| crystal | space group | theory | remark | result |
|---|---|---|---|---|
| TeSe$_{3}$O$_{8}$ | Pm, no. 6 | HSE06+D3(BJ) | - | harmonic mean of the directional hole effective masses 1.429 m0; highest zone-center phonon frequency of the computed cell 957.8 1/cm |
| barium lanthanum tantalum oxide (Ba$_{2}$LaTaO$_{6}$) | Fm-3m, no. 225 | rev-vdW-DF2 | doubtful: it includes the strain energy of another functional's geometry | formation energy from the elements -3.3 eV/atom |
| Ga4BAs5 | I-4m2 | PBEsol | - | v$_{t}$ (polycrystal) 3.039 km/s; θ$_{D}$^el 365.6 K |
| calcium zinc oxide (CaZn$_{7}$O$_{8}$) | P3m1, no. 156 | MN12-L | - | harmonic mean of the directional hole effective masses 0.557 m0 |